Simulation summary

Crystal & Symmetry & Method & Result \\
\hline
Ba2LaNbO6 & P21/c & HSE06 hybrid DFT & calculated band gap 4.59 eV \\
AlAu2La8 & Imm2 & r2SCAN meta-GGA & optical dielectric constant (real part, 633 nm) -13; imaginary part of the relative permittivity at 633 nm 24 \\